Computed values

Crystal & Space group & Method & Remark & Total magnetic moment per atom [μB/atom] \\
\hline
MgCdSe$_{2}$ & I$\bar{4}$2d, No. 122 & r2SCAN+rVV10 & - & 0.00 \\
technetium(VI) oxide & Pnma, No. 62 & DFT-r2SCAN & the magnetic order is undecided & 0.00 \\
MgPd$_{4}$Pt$_{35}$ & I4/m, No. 87 & DFT-r2SCAN & - & 0.00 \\
InGaSb$_{4}$ & Pm, No. 6 & r2SCAN+rVV10 & - & 0.00 \\
Ti$_{6}$IrCu & C2/m, No. 12 & DFT-r2SCAN & - & 0.38 \\
Rb4Pd2O(AsO4)2 & P42/m & vdW-DF-cx & - & 0.00 \\
Bi$_{4}$PoTe$_{4}$Se & P2/m, No. 10 & rev-vdW-DF2 & - & 0.00 \\
CsKCoH$_{3}$ & P$\bar{1}$, No. 2 & DFT-r2SCAN & the magnetic order is undecided & 0.00 \\
Ru$_{3}$Si & I4/mmm, No. 139 & DFT-r2SCAN & - & 0.00 \\
RuCu & Pmma, No. 51 & DFT-r2SCAN & - & 0.00 \\
BaTi2O4 & C2 & r2SCAN+U & - & 0.14 \\
BaMo$_{2}$O$_{6}$ & C2/c, No. 15 & r2SCAN+rVV10 & - & 0.00 \\
MgReN$_{3}$ & Aem2, No. 39 & DFT-r2SCAN & - & 0.00 \\
Ba$_{2}$Ti$_{2}$Te$_{5}$ & P2$_{1}$2$_{1}$2$_{1}$, No. 19 & DFT-r2SCAN & - & 0.00 \\
ZrAsF & P2$_{1}$/c, No. 14 & r2SCAN+rVV10 & - & 0.00 \\
LiMnMoO$_{4}$F & Cc, No. 9 & DFT-r2SCAN & - & 0.00 \\
SmBe2ScS5 & Amm2 & r2SCAN+rVV10 & 4f moments left out & 0.00 \\
vanadium mononitride & I4/mmm, No. 139 & DFT-r2SCAN & - & 0.00 \\
Zn$_{2}$ZrGeN$_{4}$ & Pm, No. 6 & DFT-r2SCAN & - & 0.00 \\
aluminium oxide & P$\bar{1}$, No. 2 & DFT-r2SCAN & - & 0.00 \\
Ra$_{2}$ThO$_{4}$ & Pbam, No. 55 & DFT-HSE06 & - & 0.00 \\
RuIrO$_{5}$ & P$\bar{1}$, No. 2 & r2SCAN+rVV10 & - & 0.00 \\
Bi$_{3}$O$_{2}$S$_{2}$F & I4mm, No. 107 & r2SCAN+rVV10 & - & 0.00 \\
PtO(OH)$_{2}$ & P2$_{1}$2$_{1}$2$_{1}$, No. 19 & DFT-r2SCAN & the magnetic order is undecided & 0.07 \\
CoAu$_{2}$Te$_{5}$ & P$\bar{6}$m2, No. 187 & r2SCAN+rVV10 & - & 0.00 \\
Zr$_{5}$B$_{4}$ & Pnma, No. 62 & DFT-r2SCAN & - & 0.00 \\
Cs$_{5}$Pt$_{4}$In & I$\bar{4}$, No. 82 & DFT-r2SCAN & - & 0.00 \\
CaOs$_{2}$O$_{6}$ & Pmc2$_{1}$, No. 26 & DFT-r2SCAN & - & 0.00 \\
YCrSiO$_{5}$ & C2/c, No. 15 & DFT-r2SCAN & - & 0.00 \\
TaMnSi2 & P21 & DFT-r2SCAN & the magnetic order is undecided & 0.00 \\
BaMn$_{2}$PN & I4mm, No. 107 & DFT-r2SCAN & - & 0.00 \\
CrMo$_{2}$F$_{9}$ & Cmcm, No. 63 & r2SCAN+U & - & 0.00 \\